{"formula": "PuBr3·6H2O", "sg": "#13", "xc": "r²SCAN+rVV10", "H 1s orbital occupancy per atom": 0.4, "centroid of the occupied H 1s PDOS (E_VBM = 0) [eV]": -9.05, "Br 4p orbital occupancy per atom": 5.5, "centroid of the occupied Br 4p PDOS (E_VBM = 0) [eV]": -2.79}
{"formula": "IrCoCuS4", "sg": "#74", "xc": "r²SCAN", "Cu 3d orbital occupancy per atom": 9.6, "copper 3d band centre (filled states only, Fermi level at zero) [eV]": -2.52, "Co 3d orbital occupancy per atom": 7.6, "cobalt 3d band centre (filled states only, Fermi level at zero) [eV]": -1.85, "Ir 5d orbital occupancy per atom": 7.5, "iridium 5d band centre (filled states only, Fermi level at zero) [eV]": -3.08}
{"formula": "AgV2P3O12", "sg": "#167", "xc": "r²SCAN+U", "Ag 4d orbital occupancy per atom": 9.9, "centroid of the occupied Ag 4d PDOS (E_VBM = 0) [eV]": -0.99, "V 3d orbital occupancy per atom": 2.9, "centroid of the occupied V 3d PDOS (E_VBM = 0) [eV]": -3.72, "P 3p orbital occupancy per atom": 1.0, "centroid of the occupied P 3p PDOS (E_VBM = 0) [eV]": -6.17}
{"formula": "Co2HfSc", "sg": "#123", "xc": "r²SCAN", "Sc 3d orbital occupancy per atom": 2.0, "scandium 3d band centre (filled states only, Fermi level at zero) [eV]": -2.00, "Hf 5d orbital occupancy per atom": 3.2, "hafnium 5d band centre (filled states only, Fermi level at zero) [eV]": -2.35, "Co 3d orbital occupancy per atom": 7.8, "cobalt 3d band centre (filled states only, Fermi level at zero) [eV]": -2.04}
{"formula": "K2Cr2HAsO10", "sg": "P3221", "xc": "r²SCAN", "K 3p orbital occupancy per atom": 6.0, "centroid of the occupied K 3p PDOS (E_VBM = 0) [eV]": -10.39, "Cr 3d orbital occupancy per atom": 3.9, "centroid of the occupied Cr 3d PDOS (E_VBM = 0) [eV]": -3.31, "H 1s orbital occupancy per atom": 0.4, "centroid of the occupied H 1s PDOS (E_VBM = 0) [eV]": -7.22}
{"formula": "MnZr5", "sg": "#12", "xc": "r²SCAN", "Zr 4d orbital occupancy per atom": 3.2, "zirconium 4d band centre (filled states only, Fermi level at zero) [eV]": -1.41, "Mn 3d orbital occupancy per atom": 5.6, "manganese 3d band centre (filled states only, Fermi level at zero) [eV]": -2.76}
{"formula": "Ni4La3Sb4", "sg": "#71", "xc": "r²SCAN", "La 5d orbital occupancy per atom": 2.3, "lanthanum 5d band centre (filled states only, Fermi level at zero) [eV]": -2.45, "La 4f orbital occupancy per atom": 0.2, "lanthanum 4f band centre (filled states only, Fermi level at zero) [eV]": -1.75, "Ni 3d orbital occupancy per atom": 9.0, "nickel 3d band centre (filled states only, Fermi level at zero) [eV]": -1.65}
{"formula": "GaNi5P", "sg": "#123", "xc": "r²SCAN", "P 3p orbital occupancy per atom": 3.8, "phosphorus 3p band centre (filled states only, Fermi level at zero) [eV]": -5.78}
{"formula": "Ga3InCu", "sg": "#11", "xc": "r²SCAN", "Cu 3d orbital occupancy per atom": 9.7, "copper 3d band centre (filled states only, Fermi level at zero) [eV]": -3.91, "In 5s orbital occupancy per atom": 1.2, "indium 5s band centre (filled states only, Fermi level at zero) [eV]": -4.65, "In 5p orbital occupancy per atom": 1.7, "indium 5p band centre (filled states only, Fermi level at zero) [eV]": -4.15}
{"formula": "LaFeO4", "sg": "#2", "xc": "r²SCAN+U", "O 2p orbital occupancy per atom": 4.6, "centroid of the occupied O 2p PDOS (E_VBM = 0) [eV]": -2.89}
{"formula": "Bi2TeI", "sg": "#166", "xc": "r²SCAN+rVV10", "Bi 6s orbital occupancy per atom": 1.9, "centroid of the occupied Bi 6s PDOS (E_VBM = 0) [eV]": -10.91, "Bi 6p orbital occupancy per atom": 2.8, "Te 5s orbital occupancy per atom": 1.9, "centroid of the occupied Te 5s PDOS (E_VBM = 0) [eV]": -11.62, "Te 5p orbital occupancy per atom": 4.3}
{"formula": "Bi3GeS6", "sg": "#36", "xc": "r²SCAN+rVV10", "Bi 6s orbital occupancy per atom": 2.0, "bismuth 6s band centre (filled states only, Fermi level at zero) [eV]": -11.56, "Bi 6p orbital occupancy per atom": 2.2, "Ge 4s orbital occupancy per atom": 1.3, "germanium 4s band centre (filled states only, Fermi level at zero) [eV]": -11.47, "Ge 4p orbital occupancy per atom": 2.2}
{"formula": "Ga6Sc2La", "sg": "#191", "xc": "r²SCAN", "Ga 4s orbital occupancy per atom": 1.0, "gallium 4s band centre (filled states only, Fermi level at zero) [eV]": -7.16, "Ga 4p orbital occupancy per atom": 2.4, "gallium 4p band centre (filled states only, Fermi level at zero) [eV]": -2.92}
{"formula": "Ga2ZnCu4Sc", "sg": "#166", "xc": "r²SCAN", "Ga 4s orbital occupancy per atom": 1.3, "gallium 4s band centre (filled states only, Fermi level at zero) [eV]": -7.03, "Ga 4p orbital occupancy per atom": 3.0, "gallium 4p band centre (filled states only, Fermi level at zero) [eV]": -3.34}
{"formula": "NiPdGe2", "sg": "P21/m", "xc": "r²SCAN", "Ni 3d orbital occupancy per atom": 8.9, "nickel 3d band centre (filled states only, Fermi level at zero) [eV]": -2.46, "Pd 4d orbital occupancy per atom": 9.2, "palladium 4d band centre (filled states only, Fermi level at zero) [eV]": -4.05, "Ge 4s orbital occupancy per atom": 1.5, "germanium 4s band centre (filled states only, Fermi level at zero) [eV]": -9.04}
{"formula": "AuPd2Mg2", "sg": "#36", "xc": "r²SCAN", "Pd 4d orbital occupancy per atom": 9.6, "palladium 4d band centre (filled states only, Fermi level at zero) [eV]": -2.83, "Au 5d orbital occupancy per atom": 9.8, "gold 5d band centre (filled states only, Fermi level at zero) [eV]": -4.98}